First-principles data

Formula & Symmetry & Case & Method & Work function [eV] \\
\hline
CuNi3Sr2Si2 & P3m1 & (10-10) surface plane, outermost layer SrNi2, subsurface 2 Si & DFT-r2SCAN & 3.10 \\
Ga2Ca5Sb6 & Pbam & (0 1 0) surface plane, outermost layer Sb, subsurface Ga & r2SCAN+rVV10 & 3.67 \\